Computed values

Compound, Space group, System, Method, Remark, Result
bimolecular surface reaction of Al(CH3)3Cl and NiCl adsorbates to Al(CH3)2Cl and Ni(CH3)Cl adsorbates on the (111) face of nickel, -, -, RPBE//rev-vdW-DF2, "a bond is so stretched that an adsorbate may be little more than its pieces; the path may rise further; the path may not begin at the reactant's pose; only an estimate, as no saddle converged", reaction barrier referenced to the separately adsorbed reactants 0.36 eV
diamond cubic Si, Fd-3m, "vacancy of Si next to interstitial Li, charge +1, spin 1, about C3v symmetry, nucleus: Si with 4 Si at 2.35 to 2.39 Å, 6.68 Å from the atom with the most spin, mean of 3 alike", PBEsol on HSE06 geometries, -, net spin within the atom's Voronoi cell -0.002 electrons
amorphous In-Ga-Zn oxide (In:Ga:Zn = 1:1:4), -, "Ga atom (bonded to 4 O; 3.86 Å from the defect) (the higher in coupling of 2 such) at an O vacancy with one H 3.0 Å away (charge -1; as H on metal; the missing O was bonded to 1 In and 2 Zn; the metals nearest to the vacant site are In at 1.5 Å, Zn at 1.7 Å, Zn at 2.6 Å, Ga at 3.1 Å and Zn at 3.1 Å)", r2SCAN, "such values missed their lab check; a learned potential made the glass; metals trap two of the electrons, and in HSE06 such forms are almost never as stable as charge +1", ⁷¹Ga NMR quadrupolar coupling parameter C_Q -14.8 MHz; quadrupolar asymmetry 0.42
"OH-terminated α-cristobalite SiO2(101), 4.9 single SiOH/nm²", -, "reaction O-SiMe2(OMe)* + O3 → O-SiMe(OMe)(OOOMe)* (oxidant's insertion; following O-H* + SiMe2(OMe)2 → O-SiMe2(OMe)* + MeOH; the grafted Si is bonded to one O of the surface), 1.63 nm² supercell", r2SCAN+rVV10, -, "ΔZPE‡ (transition state minus adsorbed state) -0.02 eV; ZPE correction to the apparent activation barrier, measured from the separated reactants 0.01 eV; zero-point correction to E_ads before reaction 0.03 eV; ZPE contribution to the overall reaction energy, from the separated reactants to the product 0.16 eV"
"mono-F diamond(100)-(2×1), one F per dimer atom", -, "etch step (*C)2(*CF)CF + F(g) → (*C)(*CF)CF2 + *C• (F• breaking the C-C back bond), 1.01 nm² supercell", transition-state theory on HSE06-D3(BJ)//r2SCAN+rVV10 with a CCSD(T) cluster correction, this method missed its lab check on barriers; semilocal DFT tends to lower or remove radicals' barriers, "log10 r (r in s⁻¹ per free site) from the gas phase at 1 Torr, 25 °C -53.9; log10 r (r in s⁻¹ per free site) from the gas phase at 1 Torr, 250 °C -29.3; log10 r (r in s⁻¹ per free site) from the gas phase at 1 Torr, 600 °C -16.1"
amorphous Ga-Zn mixed oxide with a molar Ga-to-Zn ratio of 1:2, -, "Ga atom (bonded to 4 O; 3.52 Å from the defect) at an O vacancy (charge +2; the missing O was bonded to 1 Ga and 3 Zn; nearest metals Zn at 2.3 Å, Zn at 2.4 Å, Zn at 2.7 Å, Ga at 3.0 Å and Ga at 3.5 Å)", r2SCAN, "not checked against measurements; a learned potential made the glass; without the cell's charged background, about 0.2 eV higher per unit of positive charge; with the core hole its sign may differ", "initial-state contribution to the Ga 1s binding energy shift from the average over Ga atoms in the defect-free film 0.29 eV; initial-state contribution to the Ga 1s binding energy shift, referenced to the same atom with no defect present 0.05 eV"
the reaction Al(hfac)I2* → AlI2* + hfac* on Al/Cu-terminated η2-CuAl(001) (axes b < c < a), -, hfac: hexafluoroacetylacetonate, rev-vdW-DF2, this method missed its lab check; DFT didn't follow the whole path, "E_TS − E_IS, with the adsorbed reactant as initial state 0.61 eV; transition-state energy referenced to the vapor-phase reactant -2.34 eV"
monoclinic zirconia, -, "Mg on the Zr site complexed with an O vacancy, charge -1, spin 1/2, on the O site with 3 Zr at a mean 2.09 Å, about C1 symmetry, nucleus: O with 4 Zr at 2.12 to 2.27 Å, 4.95 Å from the atom with the most spin", PBEsol on HSE06 geometries, "the sign means little, as η is near 1", ¹⁷O quadrupole coupling constant -0.71 MHz
copper (Cu), "Fm-3m, no. 225", "randomly distributed substitutional Ru on Cu sites, 5.8 defects per 100 lattice sites", PBEsol, -, shortest Ru–Ru distance 2.39 Å; closest Ru···Cu contact 2.52 Å; shortest Cu–Cu distance 2.47 Å
Cl-covered Ge(110), -, "reaction PH3(g) + Cl* → PH2* + HCl(g) (exchange with a surface group; the two bonds swap partners) at a surface Ge atom, 1.36 nm² cell", transition-state theory on RPBE//r2SCAN+rVV10, not checked against measurements; includes the strain of a crowded layer, "log10 r (r in s⁻¹ per free site), from the gas phase at 1 Torr and 300 °C -24.1; log10 r (r in s⁻¹ per free site), from the gas phase at 1 Torr and 400 °C -20.3; log10 r (r in s⁻¹ per free site), from the gas phase at 1 Torr and 500 °C -17.4"
HfZrO4, Pc, "Ge on Hf's site, net spin 0 μB at charge 0 and 1 μB at charge -1", HISS, "one charge is never the lowest (negative U); one vibration describes it poorly; from an extrapolated curve; such barriers missed their lab check, and real ones can be far lower", "ΔE_b for electron capture, q = 0 (classical, from potential energy curves along the configuration coordinate) 0.06 eV; electron capture barrier from Marcus theory (initial charge state 0) 0.03 eV"
ruthenium monosilicide (RuSi), "Pm-3m, no. 221", interstitial Nb diffusion, PBEsol on r2SCAN geometries, not checked against measurements; a lower path may be missing, "migration energy in the (100) plane 2.30 eV; activation energy for migration in three dimensions 2.33 eV; transition-state solution energy of Nb, highest saddle, vs. elemental bulk Nb 9.40 eV; activation energy for migration as a true interstitial, with no stop on a host atom's site 1.27 eV"